Computed values

alpha-BeO, [11-20] axis strained uniaxially by +3%; Tersoff (force field); energy relative to the unstrained structure 8.954 meV/atom; uniaxial stress σ (positive in tension) 12.88 GPa
La2O2Te [I4/mmm], -1% biaxial strain in the (001) plane; PET-OMat-S (machine-learned potential); energy relative to the unstrained structure 2.039 meV/atom; mean in-plane stress σ_∥ (positive = tensile) -1.514 GPa
Cd4S3Se2Zn [R3m, #160], ε_biax = +1.6% in the (0001) plane; MACE-MPA-0 (machine-learned potential); energy relative to the unstrained structure 3.385 meV/atom; mean in-plane stress σ_∥ (positive = tensile) 1.258 GPa
Fe3PbSn [R-3m, #166], shear strain of +1.8% between the [0001] and [1-100] directions; SevenNet-l3i5 (machine-learned potential); energy relative to the unstrained structure 0.403 meV/atom; stress in shear 0.422 GPa
BrClCsISn [P4/mmm, #123], [100] axis strained uniaxially by -1.2%; GGA-PBE (remark: doubtful); energy relative to the unstrained structure 0.839 meV/atom
ordered Sn0.25Si0.25Ge0.5 [Fmm2, #42], ε_biax = +1% in the (001) plane; GFN1-xTB (tight binding); energy relative to the unstrained structure 1.255 meV/atom; mean in-plane stress σ_∥ (positive = tensile) 0.659 GPa
La3O6Y [Cm, #8], under biaxial strain of +2% in the (001) plane, other dimensions fixed; GGA-PBEsol; energy relative to the unstrained structure 10.92 meV/atom; mean in-plane stress σ_∥ (positive = tensile) 5.761 GPa
ordered W0.25Mo0.75N [C2/m, #12], [010] axis strained uniaxially by +1.5%; PET-OMat-S (machine-learned potential); energy relative to the unstrained structure 2.804 meV/atom; uniaxial stress σ (positive in tension) 5.894 GPa
AsGaInP [R3m, #160], under biaxial strain of +2.4% in the (0001) plane, other dimensions fixed; LDA; energy relative to the unstrained structure 12.53 meV/atom; mean in-plane stress σ_∥ (positive = tensile) 3.505 GPa
Pd2Au3Cu2Si3 [P2/m], +1.6% uniaxial strain along [010]; MACE-MPA-0 (machine-learned potential); energy relative to the unstrained structure 0.704 meV/atom; uniaxial stress σ (positive in tension) 0.835 GPa
beta-O7V2Zn2 [C2/m, #12], -3.6% [100] uniaxial strain, lateral dimensions fixed; MACE-MPA-0+D3(BJ) (machine-learned potential); energy relative to the unstrained structure 7.668 meV/atom; uniaxial stress σ (positive in tension) -5.928 GPa
Al3As4Ga5P4 [R3m, #160], under biaxial strain of +2% in the (10-10) plane, other dimensions fixed; MACE-MPA-0 (machine-learned potential); energy relative to the unstrained structure 9.918 meV/atom; mean in-plane stress σ_∥ (positive = tensile) 3.419 GPa